Simulation summary

Within r²SCAN+U, NaMn2AcF8 (I-4) is found to have an electrons per atom (filled shells, F 2p) of 5.6 and a band centre from the valence band top (filled shells, F 2p) of -3.34 eV.